Calculations on cadmium telluride (CdTe) (space group P3m1, #156) with GGA-PBEsol yield a theoretical density of 5.832 g cm⁻³, an average nearest-neighbour interatomic distance of 2.809 angstrom, an a of 4.589 angstrom, a c of 37.47 angstrom and an average distance from the Cd site to its 4 nearest neighbors of 2.810 angstrom. Experiment gives CdTe (cubic, F-43m) a density of 5.85 g/cm³.

With r²SCAN, we obtain for CsKS (space group R-3m, #166) a theoretical density of 2.850 g cm⁻³, an average nearest-neighbour interatomic distance of 3.240 angstrom, an a of 5.461 angstrom, a c of 27.62 angstrom and an average distance from the S site to its 8 nearest neighbors of 3.383 angstrom.

Calculations on La3ZnCd (space group Cmcm, #63) with r²SCAN yield a theoretical density of 6.533 g cm⁻³, an average nearest-neighbour interatomic distance of 3.278 angstrom, an a of 5.507 angstrom, a b-axis lattice constant of 19.92 angstrom, a c of 5.511 angstrom and an average nearest-neighbor distance around Zn (CN = 8) of 3.317 angstrom.

Calculations on Co6Zn3Si2Ge (space group Cmmm, #65) with r²SCAN yield a theoretical density of 8.521 g cm⁻³, an average nearest-neighbour interatomic distance of 2.373 angstrom, an a of 3.912 angstrom, a b-axis lattice constant of 11.76 angstrom, a c of 5.749 angstrom and an average nearest-neighbor distance around Si (CN = 8) of 2.352 angstrom.